DFT results

According to r²SCAN, intermetallic La₆Ni₂Rh in P2₁/c has a La 5d orbital occupancy per atom of 2.2, a lanthanum 5d band centre (filled states only, Fermi level at zero) of -1.56 eV, a La 4f orbital occupancy per atom of 0.2, a lanthanum 4f band centre (filled states only, Fermi level at zero) of -1.60 eV, a Ni 3d orbital occupancy per atom of 8.8 and a nickel 3d band centre (filled states only, Fermi level at zero) of -1.99 eV.